Simulation summary

| Compound | Space group | Theory | Result |
|---|---|---|---|
| HgAg2Cl6 | P2_1/c | r²SCAN+rVV10 | 4d-projected electron count per Ag site in the occupied bands 9.5; normalized first moment of the occupied Ag 4d projected density of states about the VBM -3.31 eV; 5d-projected electron count per Hg site in the occupied bands 10; normalized first moment of the occupied Hg 5d projected density of states about the VBM -5.65 eV; 3p-projected electron count per Cl site in the occupied bands 5.5; normalized first moment of the occupied Cl 3p projected density of states about the VBM -2.36 eV |
| RhFr4O5 | I4 | r2SCAN meta-GGA | 4d-projected electron count per Rh site in the occupied bands 6.6; normalized first moment of the occupied Rh 4d projected density of states about the VBM -4.50 eV; 2p-projected electron count per O site in the occupied bands 5.0; normalized first moment of the occupied O 2p projected density of states about the VBM -1.99 eV |
| Sc6PdGa3 | P21/m | r2SCAN meta-GGA | 3d-projected electron count per Sc site in the occupied bands 1.8; band center ε_3d − E_F of occupied Sc states -1.60 eV; 4d-projected electron count per Pd site in the occupied bands 9.2; band center ε_4d − E_F of occupied Pd states -3.68 eV; 4s-projected electron count per Ga site in the occupied bands 1.3; band center ε_4s − E_F of occupied Ga states -6.50 eV |
| La2Pd3Al4Sn | P-4m2 | r2SCAN meta-GGA | 5d-projected electron count per La site in the occupied bands 2.1; band center ε_5d − E_F of occupied La states -2.14 eV; 4f-projected electron count per La site in the occupied bands 0.1; band center ε_4f − E_F of occupied La states -1.75 eV; 4d-projected electron count per Pd site in the occupied bands 9.3; band center ε_4d − E_F of occupied Pd states -3.48 eV |
| pentasodium aluminate | Pbca | r2SCAN meta-GGA | 3p-projected electron count per Al site in the occupied bands 0.8; normalized first moment of the occupied Al 3p projected density of states about the VBM -2.16 eV; 2p-projected electron count per O site in the occupied bands 5.3; normalized first moment of the occupied O 2p projected density of states about the VBM -1.15 eV |
| cobalt dititanate | C2/c | r²SCAN+U | 3d-projected electron count per Co site in the occupied bands 7.2; normalized first moment of the occupied Co 3d projected density of states about the VBM -2.77 eV; 3d-projected electron count per Ti site in the occupied bands 1.9; normalized first moment of the occupied Ti 3d projected density of states about the VBM -4.20 eV; 2p-projected electron count per O site in the occupied bands 5.0; normalized first moment of the occupied O 2p projected density of states about the VBM -3.51 eV |
| Y2Te5 | Cmcm | r²SCAN+rVV10 | 4d-projected electron count per Y site in the occupied bands 2.0; 5s-projected electron count per Te site in the occupied bands 1.8; band center ε_5s − E_F of occupied Te states -11.41 eV; 5p-projected electron count per Te site in the occupied bands 4.3; band center ε_5p − E_F of occupied Te states -3.06 eV |
| Zn4Au3PdLa2 | P-4m2 | r2SCAN meta-GGA | 5d-projected electron count per Au site in the occupied bands 9.7; band center ε_5d − E_F of occupied Au states -5.01 eV; 3d-projected electron count per Zn site in the occupied bands 10; band center ε_3d − E_F of occupied Zn states -7.45 eV |